Q: What does DFT (PBEsol) give for the (100) surface of CoPS (P21/c) (10.7 Å film)?
A: The ionisation energy is 5.1 eV.

Task: estimate the SCAN+rVV10 result for a freestanding sheet of ordered Zr0.25Ti0.75Se2.
Answer: CBM depth below vacuum 5.5 eV